First-principles data

- Al12As9Sb2P (space group #6): DFT (LDA) (remark: doubtful: it includes the strain energy of another functional's geometry) enthalpy of mixing ΔH_mix from the Pmm2 end members Al4As3Sb and Al4As3P 3.973 meV/atom